- monoclinic Ge7Si9 (Pm): r2SCAN shifted to the HSE06 gap long-wavelength refractive index 3.50, optical dielectric constant 12.3, refractive index n (λ = 589 nm) 4.11, Δn(λ → ∞) 0.018, optical anisotropy Δn (589 nm) 0.046, direct absorption onset at α = 1 μm⁻¹ 2.42 eV